First-principles data

1. (110) surface of molybdenum with a 2×1 superstructure of oxygen in threefold hollows at half-monolayer coverage, adsorbed product of the step SiH3(NiPr2) → SiH3* + NiPr2*, adsorbate coverage of 0.89 per nm²: r2SCAN on r2SCAN+rVV10 geometries (remark: the product may have lower forms) work function with the adsorbate 4.14 eV